Computed values

Within rev-vdW-DF2, AlBr on W(110) is found to have a minimum adsorbate–surface Al–W distance of 2.63 angstrom and a d_Al–Br of the adsorbed species of 2.27 angstrom.